3R-molybdenum disulfide (space group R3m), at a pressure of 1 GPa; PET-MAD-S 1.6+D3(BJ) (machine-learned potential); minimum optical phonon frequency ω_min at the Γ point (imaginary modes negative) 263.5 cm-1
InAl2P2Sb (space group I-4m2); PET-OMat-S (machine-learned potential); minimum optical phonon frequency ω_min at the Γ point (imaginary modes negative) 67.95 cm-1; average lattice thermal conductivity at 300 K 23.16 W/(m·K); phonon thermal conductivity κ_ph in the plane normal to c at 300 K 26.83 W/(m·K); lattice thermal conductivity (κ_xx + κ_yy + κ_zz)/3 at 300 K with one isotope per element 23.42 W/(m·K)
HfTiGe2Si2 (space group C2); PET-OMAD-S (machine-learned potential); minimum optical phonon frequency ω_min at the Γ point (imaginary modes negative) 115.6 cm-1
Ti2Ru3Al (space group P4/mmm), +1.2% equibiaxial strain in (001); r2SCAN; minimum optical phonon frequency ω_min at the Γ point (imaginary modes negative) 111.8 cm-1
Pt3SSe2Te3 (space group P3m1); rev-vdW-DF2; minimum optical phonon frequency ω_min at the Γ point (imaginary modes negative) 20.77 cm-1
VSi (space group P213); PBEsol; minimum optical phonon frequency ω_min at the Γ point (imaginary modes negative) 167.9 cm-1
Fe7CoN2 (space group I4/mmm); PET-OMat-S (machine-learned potential); minimum optical phonon frequency ω_min at the Γ point (imaginary modes negative) 89.20 cm-1
YTi2Rh3 (space group P4/mmm), fixed YHf2Rh3 cell; PBEsol; minimum optical phonon frequency ω_min at the Γ point (imaginary modes negative) 52.20 cm-1
Sc2GaN3 (space group P3m1); PBEsol; minimum optical phonon frequency ω_min at the Γ point (imaginary modes negative) 90.05 cm-1
Pb3MgSe2Te2 (space group R3m), under biaxial strain of +2% in the (10-10) plane, other dimensions fixed; SevenNet-0 (machine-learned potential); minimum optical phonon frequency ω_min at the Γ point (imaginary modes negative) 27.58 cm-1
Te2Se (space group P63mc), at a pressure of 6 GPa; rVV10; minimum optical phonon frequency ω_min at the Γ point (imaginary modes negative) 35.53 cm-1
SiCO2Cl (space group C2/m); SevenNet-0 (machine-learned potential); minimum optical phonon frequency ω_min at the Γ point (imaginary modes negative) 39.86 cm-1
spinel MgTi2O4, +2% equibiaxial strain in (110); PET-OMat-S (machine-learned potential); minimum optical phonon frequency ω_min at the Γ point (imaginary modes negative) 146.3 cm-1
SrPtSi3 (space group I4mm); PET-OMAD-S (machine-learned potential); minimum optical phonon frequency ω_min at the Γ point (imaginary modes negative) 116.7 cm-1
ScTlTe3 (space group Cmc21), fixed ScInTe3 cell; r2SCAN+D3(BJ); minimum optical phonon frequency ω_min at the Γ point (imaginary modes negative) 21.60 cm-1
Na3TeF (space group Pm-3m), under biaxial strain of -2.4% in the (001) plane, other dimensions fixed; MACE-MPA-0 (machine-learned potential); minimum optical phonon frequency ω_min at the Γ point (imaginary modes negative) 108.8 cm-1
In5Ga2P5As2 (space group R3m); PBEsol; minimum optical phonon frequency ω_min at the Γ point (imaginary modes negative) 29.44 cm-1
Fr6Se2IBr (space group P-6m2); PBEsol; minimum optical phonon frequency ω_min at the Γ point (imaginary modes negative) -32.20 cm-1; average high-frequency dielectric constant 3.597; isotropically averaged refractive index n(λ → ∞) 1.897
Sc2GeSe (space group P63/mmc); MACE-MPA-0 (machine-learned potential); minimum optical phonon frequency ω_min at the Γ point (imaginary modes negative) 75.07 cm-1
BAl2N3 (space group Cc), +1% biaxial strain in the (100) plane; r2SCAN; minimum optical phonon frequency ω_min at the Γ point (imaginary modes negative) 258.5 cm-1; average high-frequency dielectric constant 4.505; isotropically averaged refractive index n(λ → ∞) 2.123
NaYRuH6 (space group F-43m), -1.6% equibiaxial strain in (111); r2SCAN; minimum optical phonon frequency ω_min at the Γ point (imaginary modes negative) 168.9 cm-1; average high-frequency dielectric constant 4.941; isotropically averaged refractive index n(λ → ∞) 2.223; birefringence (n_e − n_o) -0.003
CdHgZnSe3 (space group Pmm2); r2SCAN; minimum optical phonon frequency ω_min at the Γ point (imaginary modes negative) 21.73 cm-1; average lattice thermal conductivity at 300 K 1.344 W/(m·K); lattice thermal conductivity (κ_xx + κ_yy + κ_zz)/3 at 300 K with one isotope per element 1.352 W/(m·K)
Ga6Si5 (space group R-3c); HSE06; minimum optical phonon frequency ω_min at the Γ point (imaginary modes negative) 52.13 cm-1
GdPd2In (space group Fm-3m); PBEsol; minimum optical phonon frequency ω_min at the Γ point (imaginary modes negative) 73.24 cm-1